Computed values

[r2SCAN] CrNi2Pd [P4/mmm]: plasma frequency ωp = 3.88 eV, root mean square (RMS) electron velocity on the Fermi surface = 3.06 ×10⁵ m/s, product of resistivity and mean free path = 11.2 ×10⁻¹⁶ Ω m², lowest plasma frequency ωp = 3.05 eV, maximum plasma energy ħω_p = 4.23 eV, electrical resistivity times electron mean free path (ρ·λ) for transport along the best axis = 9.93 ×10⁻¹⁶ Ω m²
[r2SCAN] Pd12ZnBi3 [P4/mmm]: plasma frequency ωp = 2.34 eV, root mean square (RMS) electron velocity on the Fermi surface = 3.80 ×10⁵ m/s, product of resistivity and mean free path = 37.0 ×10⁻¹⁶ Ω m², lowest plasma frequency ωp = 1.71 eV, maximum plasma energy ħω_p = 2.60 eV, electrical resistivity times electron mean free path (ρ·λ) for transport along the best axis = 30.7 ×10⁻¹⁶ Ω m²
[r2SCAN] MnRhAs2 [P-3m1]: plasma frequency ωp = 4.78 eV, root mean square (RMS) electron velocity on the Fermi surface = 6.55 ×10⁵ m/s, product of resistivity and mean free path = 15.4 ×10⁻¹⁶ Ω m², lowest plasma frequency ωp = 4.39 eV, maximum plasma energy ħω_p = 4.96 eV, electrical resistivity times electron mean free path (ρ·λ) for transport along the best axis = 14.4 ×10⁻¹⁶ Ω m²
[r2SCAN] Sr2Zn15In2 [R-3m]: plasma frequency ωp = 4.22 eV, root mean square (RMS) electron velocity on the Fermi surface = 7.47 ×10⁵ m/s, product of resistivity and mean free path = 22.0 ×10⁻¹⁶ Ω m², lowest plasma frequency ωp = 4.10 eV, maximum plasma energy ħω_p = 4.28 eV, electrical resistivity times electron mean free path (ρ·λ) for transport along the best axis = 21.2 ×10⁻¹⁶ Ω m²
[r²SCAN+rVV10] Pt2SbTe2 [P6_3/mmc]: plasma frequency ωp = 3.76 eV, root mean square (RMS) electron velocity on the Fermi surface = 6.01 ×10⁵ m/s, product of resistivity and mean free path = 22.0 ×10⁻¹⁶ Ω m², lowest plasma frequency ωp = 3.64 eV, maximum plasma energy ħω_p = 3.82 eV, electrical resistivity times electron mean free path (ρ·λ) for transport along the best axis = 20.8 ×10⁻¹⁶ Ω m²
[r2SCAN] Zr3V2Ga6 [Pmmn]: plasma frequency ωp = 2.43 eV, root mean square (RMS) electron velocity on the Fermi surface = 3.16 ×10⁵ m/s, product of resistivity and mean free path = 28.0 ×10⁻¹⁶ Ω m², lowest plasma frequency ωp = 1.58 eV, maximum plasma energy ħω_p = 3.21 eV, electrical resistivity times electron mean free path (ρ·λ) for transport along the best axis = 17.0 ×10⁻¹⁶ Ω m²
[r2SCAN] Nb3Mn8Al [Cm]: plasma frequency ωp = 1.47 eV, root mean square (RMS) electron velocity on the Fermi surface = 1.30 ×10⁵ m/s, product of resistivity and mean free path = 32.9 ×10⁻¹⁶ Ω m², lowest plasma frequency ωp = 0.91 eV, maximum plasma energy ħω_p = 2.06 eV, electrical resistivity times electron mean free path (ρ·λ) for transport along the best axis = 18.2 ×10⁻¹⁶ Ω m²
[r2SCAN] Ni2ZrSi [P63/mmc]: plasma frequency ωp = 3.49 eV, root mean square (RMS) electron velocity on the Fermi surface = 3.21 ×10⁵ m/s, product of resistivity and mean free path = 16.0 ×10⁻¹⁶ Ω m², lowest plasma frequency ωp = 2.06 eV, maximum plasma energy ħω_p = 4.02 eV, electrical resistivity times electron mean free path (ρ·λ) for transport along the best axis = 13.1 ×10⁻¹⁶ Ω m²